Task: estimate the r²SCAN result for BaSr$_{12}$ [No. 87].
Answer: distance between nearest strontium atoms 4.30 Å and minimum Ba–Sr interatomic distance 4.37 Å

Q: What does r²SCAN+U+rVV10 give for Mg$_{2}$CrI$_{6}$ [No. 12]?
A: The minimum Cr–I interatomic distance is 2.78 Å and the minimum Mg–I interatomic distance is 2.90 Å.

Q: What does r²SCAN+rVV10 give for Ba8As5O [I-4]?
A: The minimum Ba–O interatomic distance is 2.83 Å and the minimum Ba–As interatomic distance is 3.20 Å.

Task: estimate the r²SCAN result for In$_{2}$AsSe [No. 166].
Answer: minimum In–As interatomic distance 2.81 Å and minimum In–Se interatomic distance 2.94 Å

Task: estimate the r²SCAN+rVV10 result for Ba$_{2}$MgGa$_{2}$As$_{4}$ [No. 12].
Answer: minimum Ga–As interatomic distance 2.40 Å, minimum Mg–As interatomic distance 2.76 Å and minimum Ba–As interatomic distance 3.34 Å

Task: estimate the r²SCAN result for ZrTiZn$_{17}$ [No. 160].
Answer: distance between nearest zinc atoms 2.44 Å, minimum Ti–Zn interatomic distance 2.88 Å and minimum Zr–Zn interatomic distance 2.99 Å

Task: estimate the r²SCAN+rVV10 result for InTe [No. 83].
Answer: distance between nearest indium atoms 2.77 Å and minimum In–Te interatomic distance 2.82 Å

Q: What does r²SCAN give for NiPd$_{5}$Al$_{2}$ [No. 55]?
A: The minimum Ni–Pd interatomic distance is 2.54 Å and the minimum Pd–Al interatomic distance is 2.58 Å.

Q: What does r²SCAN+rVV10 give for trigonal Bi$_{2}$Ge$_{2}$Te$_{5}$?
A: The minimum Ge–Te interatomic distance is 2.82 Å and the minimum Bi–Te interatomic distance is 3.05 Å.

Task: estimate the r²SCAN result for BaY$_{2}$Mo$_{4}$O$_{16}$ [No. 15].
Answer: minimum Mo–O interatomic distance 1.71 Å, minimum Y–O interatomic distance 2.29 Å and minimum Ba–O interatomic distance 2.66 Å

Task: estimate the r²SCAN result for MnSnVSe3 [Cmcm].
Answer: minimum V–Se interatomic distance 2.49 Å, minimum Mn–Se interatomic distance 2.51 Å and minimum Sn–Se interatomic distance 2.65 Å

Q: What does r²SCAN give for Ba$_{2}$AlAmO$_{5}$ [No. 4]?
A: The minimum Al–O interatomic distance is 1.76 Å, the minimum Am–O interatomic distance is 2.21 Å and the minimum Ba–O interatomic distance is 2.62 Å.